First-principles data

r2SCAN meta-GGA run on wurtzite Zn0.67Mg0.33O with Ca on 8.33% of the cation sites, stress-free, one quasi-random Zn28Mg16Ca4O48 cell (remark: not checked against measurements) finished: kt² = 16.3 %